DFT results

ScAl3 (Pm-3m), Ta on Sc's site at the antiphase boundary on (111), fault vector 1/2[1-10] | RPBE on rescaled r2SCAN geometries (VASP) (remark: not checked against measurements; the reference site may not be converged) | segregation energy at the site closest to the fault plane (negative = bound): -0.443 eV
product complex of the gas-phase protolysis Ru(EtCp)(dmpd) + HI → Ru(EtCp)I + Hdmpd, singlet; Hdmpd: 2,4-dimethyl-1,3-pentadiene, dmpd: 2,4-dimethylpentadienyl | ωB97X-D3(BJ) | distance between the H and C atoms that become bonded in the reaction: 1.09 Å | hydrogen-carbon bond order from Mayer analysis for the bond that the reaction forms: 0.96
the gas-phase dissociation C2H5⁺ → CH3 + CH2⁺, parent molecule: ethyl radical | ωB97M-V//ωB97X-D3(BJ) (remark: not checked against measurements) | reaction energy for dissociation at 0 K: 6.56 eV
β-Si3N4(0001) with 6.0 × 10¹⁴ NH2/cm² and 6.0 × 10¹⁴ NH/cm², etch step (*N)2(*NH)Si(OH) + HCOOH(g) → (*N)(*NH)Si(OCHO)(OH) + *NH (HCOOH breaking the Si-N back bond (to *N)), 1.50 nm² supercell | transition-state theory on rev-vdW-DF2//r2SCAN+rVV10 (remark: r2SCAN+rVV10 missed its lab check on barriers; a higher saddle may lie on the way) | log10 reaction rate (s⁻¹ per free site, from gas, 1 Torr, 25 °C): -17.8 | log10 reaction rate (s⁻¹ per free site, from gas, 1 Torr, 250 °C): -9.8 | log10 reaction rate (s⁻¹ per free site, from gas, 1 Torr, 600 °C): -5.4 | log10 k (k in s⁻¹, reaction from the adsorbed state, 25 °C): -16.9 | log10 k (k in s⁻¹, reaction from the adsorbed state, 250 °C): -4.4 | log10 k (k in s⁻¹, reaction from the adsorbed state, 600 °C): 2.3
wurtzite GaN(0001) sandwiched between short-circuited Mo-terminated MoN(0001) electrodes, 8 cation planes thick, NiAs-type MoN strained to fit the film, single domain, planes counted from the interface that the polarization points away from | r2SCAN+rVV10 (remark: not checked against measurements; an interface reacted) | avg. cation Bader charge, cation plane no. 1: 1.57 e | avg. cation Bader charge, cation plane no. 2: 1.62 e | avg. cation Bader charge, cation plane no. 3: 1.62 e | avg. cation Bader charge, cation plane no. 4: 1.62 e | avg. cation Bader charge, cation plane no. 5: 1.62 e | avg. cation Bader charge, cation plane no. 6: 1.62 e
organosilicate glass (SiCOH) with one methyl group to three Si (modelled as Si30C10O55H30), one Xe atom, at one cell's bottleneck, centred 1.5 Å from the nearest atom of the undisturbed glass, closest contact Xe to H 2.81 Å | rev-vdW-DF2 on r2SCAN+rVV10 geometries (remark: not checked against measurements; the glass is a bond-switching model) | permeation barrier (highest point on the lowest-barrier path through the glass, relative to the free gas): 1.13 eV | E_a for diffusion (highest transition state on the easiest route through the glass vs. the most stable site): 1.37 eV
substitutional Cl on Si sites at the (011) twin boundary of MnP-type NiSi, area per solute atom of 0.66 nm² | r²SCAN (remark: not checked against measurements) | minimum segregation energy over all sites, relative to a substitutional site in bulk NiSi (negative if bound): -0.37 eV
orthorhombic WP2, b > c > a | r2SCAN + Boltzmann transport with electron-phonon scattering (remark: this method missed its lab check) | phonon-limited electrical resistivity along a at 295 K: 34.1 uOhm cm | electron-phonon resistivity at 295 K along [010]: 47.0 uOhm cm | phonon-limited electrical resistivity along c at 295 K: 25.9 uOhm cm | electron-phonon resistivity ρ_e-ph at 295 K (inverse of the orientationally averaged conductivity): 33.6 uOhm cm | electron mean free path λ at 295 K, from the ρλ product and the phonon-limited resistivity: 13.0 nm
boron-doped zinc blende Ga0.75Sc0.25N, 2.08 at.% on the cation sublattice, stress-free, Ga35Sc12BN48 SQS supercell, one configuration | GGA-PBEsol (remark: not checked against measurements) | ΔE vs. wurtzite (B4): 43.7 meV per formula unit
surface reaction PH3_ads → PH2_ads + H_ads on CoSi(100), Co/Si termination | optB88-vdW//rev-vdW-DF2 (remark: not checked against measurements) | reaction energy with each species adsorbed separately: 0.24 eV
3C-GaP, Ru interstitial | HSE (remark: a lower state may be missing; a further charge may be stable; this method missed its lab check) | maximum stable charge state: 2 e | minimum stable charge state: -2 e
Ru(0001) (clean surface), reaction AlMe3 → C3H8Al* + H* (by C-H scission; AlMe3 = trimethylaluminium) at a full inhibitor layer of butanethiol (bound by BuSH → C4H9S* + ½ H2; 5.7 per nm²), 1.57 nm² surface unit cell, gas-phase pressure of 10 Pa | transition-state theory on rev-vdW-DF2//r2SCAN+rVV10 (remark: not checked against measurements; a higher saddle may lie on the way; from a constrained structure, not a true saddle; other bonds change too; the inhibitors move aside, over an unknown barrier; the top may be a constrained point on the way into the layer; with estimated vibrations) | log k (base 10, k in s⁻¹) for the surface reaction from the adsorbed state at 250 °C: -15.4